First-principles data

the gas-phase ligand exchange NbH3Cp2 + AlCl3 → NbH2Cp2Cl + AlHCl2 was studied in ωB97M-V//ωB97X-D3(BJ) (remark: not checked against measurements; the saddle lies below the separated products), where its 298 K activation enthalpy for the singlet channel measured from the separated-reactant asymptote equals -3.0 kJ/mol.
Within ωB97M-V//ωB97X-D3(BJ), the gas-phase metathesis (C5H5)2WH2 + BCl3 → (C5H5)2WHCl + BHCl2 (remark: not checked against measurements) is found to have a 298 K activation enthalpy for the singlet channel measured from the separated-reactant asymptote of 46.4 kJ/mol.
Within CCSD(T)//ωB97X-D3(BJ), the gas-phase conversion of WBr3F2 to WBr2F3 via protonolysis by HF with release of HBr (remark: the same calculation in ωB97M-V missed its lab check on activation energies; the saddle lies below the separated products; strong spin-orbit coupling is left out; its basis overbinds saddles with such heavy atoms, so the barrier is probably too low) is found to have a H(TS) − H(separated reactants) at 298 K on the doublet (S = 1/2) surface of -14.0 kJ/mol.
Within ωB97M-V//ωB97X-D3(BJ), the gas-phase OA reaction Ir(hfac)(CO)2 + Si2H6 ⟶ Ir(SiH3)2(hfac)(CO)2 (hfac: hexafluoroacetylacetonate) (remark: this method missed its lab check on activation energies) is found to have a 298 K activation enthalpy for the singlet channel measured from the separated-reactant asymptote of 69.8 kJ/mol.